## YCrB4-type TmAlB$_{4}$
r2SCAN results
remark: metallic, and in good metals electrons carry most of the heat
Pugh's ductility index (B/G): 1.16
longitudinal speed of sound: 7.78 km s⁻¹
S-wave velocity V$_{S}$: 4.92 km s⁻¹
average sound speed v$_{avg}$: 5.42 km s⁻¹
T$_{Debye}$: 751 K
minimal lattice thermal conductivity (k$_{min}$): 2.1 W/(m·K)

## Y$_{5}$ZrN$_{6}$ (space group No. 12)
r2SCAN results
remark: metallic, and in good metals electrons carry most of the heat
Pugh's ductility index (B/G): 1.34
longitudinal speed of sound: 7.78 km s⁻¹
S-wave velocity V$_{S}$: 4.76 km s⁻¹
average sound speed v$_{avg}$: 5.25 km s⁻¹
T$_{Debye}$: 648 K
minimal lattice thermal conductivity (k$_{min}$): 1.6 W/(m·K)

## Ti2As (space group I4/mmm)
r2SCAN results
remark: metallic, and in good metals electrons carry most of the heat
Pugh's ductility index (B/G): 2.17
longitudinal speed of sound: 6.25 km s⁻¹
S-wave velocity V$_{S}$: 3.34 km s⁻¹
average sound speed v$_{avg}$: 3.73 km s⁻¹
T$_{Debye}$: 441 K
minimal lattice thermal conductivity (k$_{min}$): 1.1 W/(m·K)

## BiS (space group No. 8)
r²SCAN+rVV10 results
remark: metallic, and in good metals electrons carry most of the heat
Pugh's ductility index (B/G): 1.78
longitudinal speed of sound: 2.81 km s⁻¹
S-wave velocity V$_{S}$: 1.59 km s⁻¹
average sound speed v$_{avg}$: 1.77 km s⁻¹
T$_{Debye}$: 175 K
minimal lattice thermal conductivity (k$_{min}$): 0.37 W/(m·K)